* H_O in a-InSnO (In:Sn = 9:1): HISS (remark: a learned potential made the glass; not checked against measurements; in r2SCAN it would probably ionise first at most sites) σ(Em,min) over sites, metal-bound H → OH, q = +1 0.33 eV, standard deviation over sites of the lowest single-hop migration barrier for H moving between metal atoms, charge state +1 0.83 eV
* interstitial Cl in amorphous In-Ga-Zn oxide (In:Ga:Zn = 1:1:4): DD-PBE0 (remark: a learned potential made the glass; not checked against measurements; a lower hop is often missed; one hop doesn't show how mobile it is) σ over sites of the minimum single-hop migration barrier, Cl at q = -1 0.68 eV
* F_O in amorphous In-Ga-Zn-O (In:Ga:Zn = 1:3:6): hybrid DFT (HSE06) (remark: a learned potential made the glass; not checked against measurements; a lower hop is often missed; one hop doesn't show how mobile it is) σ over sites of the minimum single-hop migration barrier, F at q = +1 0.54 eV
* oxygen vacancy in 1:1:1 amorphous In-Sn-Zn oxide (In:Sn:Zn cation ratio): hybrid DFT (HSE06) (remark: a learned potential made the glass; not checked against measurements) inter-site standard deviation of the lowest single-step vacancy migration energy, charge +2 0.32 eV